Crystal	Symmetry	Method	Remark	Formation energy from the elements [eV per atom]	lab value
Ag$_2$CuSb	Pmm2	PBE	-	0.09	-
PdFeZn2	P4/mmm	PBE	-	-0.21	-
Ta$_4$NbTiC$_4$	C2/m	PET-OMat-S (machine-learned potential)	-	-0.70	-
In4N3F3	C2	PBE	doubtful: it includes the strain energy of another functional's geometry	-0.83	-
Ba$_3$HfSn$_2$O$_9$	P4/mmm	LDA	doubtful: it includes the strain energy of another functional's geometry	-3.02	-
SiC	P3m1	PBE+D3(BJ)	-	-0.29	SiC (phase not stated): formation enthalpy = -65.3 kJ/mol, or -0.338 eV/atom (298 K, marked uncertain)
Au$_3$Ag$_3$Sn$_2$	Pm	TPSS	doubtful: it includes the strain energy of another functional's geometry	-0.08	-
WMo$_3$Te$_8$	P$\bar{6}$m2	rVV10	-	-0.12	-
Ca$_2$ZrTiO$_6$	I4/m	r²SCAN+rVV10	-	-3.53	-
HfZr$_2$CN$_2$	P3m1	PET-OMAD-S (machine-learned potential)	-	-1.68	-
CrMnPt$_2$Cd$_2$	R3m	PET-OMat-S (machine-learned potential)	not the ground state	0.12	-
NbWMo$_2$Se$_8$	P$\bar{6}$m2	r²SCAN+rVV10	-	-0.76	-
CoCuAl2	P4/mmm	PET-OMat-S (machine-learned potential)	-	-0.41	-
MoZrC2	P3m1	LDA	doubtful: it includes the strain energy of another functional's geometry	0.00	-
YAlN$_2$	Pm	PET-OMat-S (machine-learned potential)	-	-1.30	-
Sr$_3$In	Fm$\bar{3}$m	PBE	-	-0.14	-